Simulation summary

| compound | system | theory | remark | solute binding energy relative to a substitutional site in bulk Rh, negative if bound [eV] |
|---|---|---|---|---|
| Ni solute atom in the Σ7 (321)/[-111] symmetric tilt GB in face-centred cubic Rh | solute on the Rh site 1.4 Å away from the interface plane, boundary area of 0.81 nm² per solute atom | r²SCAN | this method missed its lab check | -0.05 |